Computed values

crystal & space group & system & theory & result \\
\hline
Hg$_2$Pt (111) surface & P4/mmm, #123 & Hg2Pt termination above Hg2Pt & r²SCAN & surface relaxation Δz of the outer Pt atoms (relative to the slab center, outward positive) -0.19 angstrom; surface relaxation Δz of the outer Hg atoms (relative to the slab center, outward positive) 0.16 angstrom \\
C15 Pt$_2$Y (111) surface & - & a half-occupied layer of Pt termination above Y & r²SCAN & surface relaxation Δz of the outer Pt atoms (relative to the slab center, outward positive) -0.06 angstrom \\
AuF$_{12}$Sb$_2$ (101) surface & P$\bar{1}$, #2 & 2 F termination above F & r2SCAN+rVV10 & surface relaxation Δz of the outer F atoms (relative to the slab center, outward positive) 0.03 angstrom \\
B$_2$Ba$_2$ClGdO$_6$ (001) surface & P2$_1$/m, #11 & Ba termination above Cl & r²SCAN & surface relaxation Δz of the outer Ba atoms (relative to the slab center, outward positive) -0.20 angstrom \\
InPd$_2$Ti (110) surface & Fm$\bar{3}$m, #225 & InPd2Ti termination above InPd2Ti & r²SCAN & surface relaxation Δz of the outer Pd atoms (relative to the slab center, outward positive) -0.13 angstrom; surface relaxation Δz of the outer Ti atoms (relative to the slab center, outward positive) -0.12 angstrom; surface relaxation Δz of the outer In atoms (relative to the slab center, outward positive) 0.18 angstrom \\
L12 Ni3Sn & Pm-3m & (111) surface, ending in Ni3Sn over Ni3Sn & r²SCAN & surface relaxation Δz of the outer Sn atoms (relative to the slab center, outward positive) 0.22 angstrom; surface relaxation Δz of the outer Ni atoms (relative to the slab center, outward positive) -0.11 angstrom \\
Cs2RbCo(CN)6 & P21/c & (001) surface, ending in half a plane of Cs2N2 over C & r²SCAN & surface relaxation Δz of the outer Cs atoms (relative to the slab center, outward positive) -0.45 angstrom; surface relaxation Δz of the outer N atoms (relative to the slab center, outward positive) 0.03 angstrom \\
MgP$_4$Si$_2$Sr (100) surface & I$\bar{4}$, #82 & P termination above P and SrMgSi$_2$ & r²SCAN & surface relaxation Δz of the outer P atoms (relative to the slab center, outward positive) 0.16 angstrom \\